First-principles data

Compound & System & Theory & Remark & Result \\
\hline
reaction TaCp(CO)3* → TaCp(CO)2* + CO* on Si-terminated TaSi2(10-12) & - & harmonic transition-state theory on optB88-vdW//rev-vdW-DF2 & the same calculation in rev-vdW-DF2 missed its lab check on barriers; the surface itself rearranges; the barrier may be far too high, as the path may not begin at the reactant's lowest pose; an earlier saddle may be higher & log10 of the forward rate constant in s⁻¹ (200 °C) 4.7; log10 of the forward rate constant in s⁻¹ (300 °C) 6.3; log10 of the forward rate constant in s⁻¹ (400 °C) 7.4; log10 of the backward rate constant in s⁻¹ (300 °C, per site at unit coverages) 0.9 \\
bare (010) face of beta-phase Ga2O3 & reaction Ga* + BBr3(g) → [1 B in Ga's place]* + GaBr3(g) at a top Ga atom (originally bonded to 3 O), 1.37 nm² cell & RPBE//r2SCAN+rVV10 & not checked against measurements; the surface is metastable, as it has a lower form & reaction energy of the conversion -3.29 eV \\
amorphous InGaZnO_x (In/Ga/Zn molar ratio 3/1/2) & O atom (bonded to 2 In and 1 Ga; 3.20 Å from the defect) at an O vacancy (charge +2; the missing O was bonded to 3 In and 1 Zn; nearest metals In at 2.4 Å, In at 2.5 Å, In at 2.6 Å, Zn at 2.8 Å and In at 3.5 Å) & r2SCAN & not checked against measurements; a learned potential made the glass; without the cell's charged background, about 0.2 eV higher per unit of positive charge; with the core hole its sign may differ & initial-state O 1s binding-energy shift (relative to its element's mean in the defect-free film) -0.32 eV; initial-state O 1s binding-energy shift (relative to the same atom without the defect) 0.24 eV \\
[Ru(H2O)6]³⁺(aq) + H2PO4⁻(aq) ⇌ [Ru(H2PO4)(H2O)5]²⁺(aq) + H2O & ligand, in any protonation state: phosphate & LC-ωPBE-D3(BJ)/SMD//B3LYP-D4 with no outer waters & the same calculation in ωB97M-V/SMD missed its lab check; the method's mean absolute error on like measurements is 8.8 log units & log10 of the binding constant at 25 °C 11.4 \\
amorphous InGaZnO_x (In/Ga/Zn molar ratio 5/1/3) & O atom (bonded to 1 In and 2 Ga; to 1 In, 2 Ga and 1 Zn without the defect; 2.67 Å from the defect) at an O vacancy (charge +2; the missing O was bonded to 3 In and 1 Zn; nearest metals In at 2.3 Å, In at 2.3 Å, Zn at 2.6 Å, In at 2.6 Å and In at 3.7 Å) & LAK on r2SCAN geometries & such values missed their lab check; a learned potential made the glass & quadrupole coupling C_Q of ¹⁷O 4.20 MHz \\
amorphous InGaZnO4 of low density (5.24 g/cm³) & O atom (bonded to 2 Ga and 1 Zn; 3.11 Å from the defect) at an O vacancy holding one H (charge +1; as H on metal; the missing O was bonded to 1 Ga and 2 Zn; nearest metals Ga at 1.6 Å, Zn at 2.0 Å, Zn at 2.1 Å, Zn at 3.4 Å and Ga at 3.6 Å) & HSE06 on r2SCAN geometries & such values missed their lab check; a learned potential made the glass & quadrupole coupling C_Q of ¹⁷O 4.27 MHz \\
amorphous InGaZnO_x (In/Ga/Zn molar ratio 4/2/3) & O atom (bonded to 1 In and 2 Zn; to 1 In, 1 Ga and 2 Zn without the defect; 3.22 Å from the defect) at interstitial H (charge -1; as a hydroxyl; nearest metals Zn at 2.3 Å, Ga at 2.5 Å, Zn at 2.6 Å, In at 2.8 Å and Zn at 2.9 Å) & LAK on r2SCAN geometries & such values missed their lab check; a learned potential made the glass; it may ionize in a larger cell; metals trap two of the electrons, and in HSE06 such forms are almost never as stable as charge +1; includes a lasting rearrangement of the glass & quadrupole coupling C_Q of ¹⁷O 4.30 MHz \\
substitutional Ge on the Ti site in amorphous Ti42C17N41 & mean over sites & RPBE on r2SCAN geometries & not checked against measurements; a learned potential made the glass; some hops differ from the host atom's; sites were chosen for an easy hop of the host's atom & binding energy to a neighbouring Ti vacancy (positive if they attract) 0.62 eV \\
gaseous MgCl(SH) & name: chloro(sulfanyl)magnesium & ωB97M-V without VV10//ωB97X-D3(BJ) & - & dipole moment 0.84 D \\
gaseous LaI(OH) & name: hydroxoiodolanthanum & ωB97M-V//ωB97X-D3(BJ) & not checked against measurements & adiabatic electron affinity 1.02 eV \\
the aqueous reaction H2O + Hf(OH)3(NHHf(OH)3) → Hf(OH)3(NH2) + Hf(OH)4 & undissociated molecules at 1 mol/L in pure water, no explicit solvent & ωB97M-V/SMD//B3LYP-D4 & checked against only a few measurements & Gibbs energy of reaction at 25 °C -54.4 kJ/mol; electronic energy of reaction -42.3 kJ/mol \\
B at the Ir(111)/α-quartz SiO2(0001) coincidence interface with O-terminated SiO2 & one solute atom per 0.83 nm², matched at 13:4 surface cells, rotated by 13.9°, SiO2 strained by -0.4% and -0.4% & PBEsol & the same calculation in r2SCAN missed its lab check; an idealized interface, with no sites tried inside the SiO2; the partner has distorted; a lower, rearranged form isn't counted; the fracture surfaces are metastable; the bare oxygen-rich face may have a lower form & Rice-Wang change in the work of separation per solute atom (negative if embrittling) (solute on the Ir fracture surface) 1.82 eV \\